Formula & Case & Theory & Remark & Result \\
\hline
As-terminated In$_{0.5}$Ga$_{0.5}$As(001)/Al$_{2}$O$_{3}$ heterostructure & As atom (bonded to 1 Al at 2.42 Å, 1 Ga at 2.45 Å and 1 In at 2.62 Å; 4.9 Å from the defect's centre; 0.7 Å into the In0.5Ga0.5As from the interface) at an O vacancy (charge 0; 1.0 Å into the amorphous Al2O3 from the interface) in a stack & HSE06 ΔSCF & atoms' shifts narrowly missed their lab check; one small model of the interface; the alloy is an ordered stand-in; includes a wider rearrangement of the stack & As 3d core-level shift relative to the same atom in the defect-free structure -0.71 eV \\
zincblende AsGa & Au$_\text{i}$ center, charge +1, atom: As with 4 Ga at 2.45 to 2.67 Å and 1 Au at 2.55 Å, 2.5 Å from the defect & PBEsol ΔSCF on r2SCAN geometries & such values missed their lab check; one k-point can split like atoms by about 0.3 eV & change in arsenic 3d binding energy from its perfect-crystal value 0.25 eV \\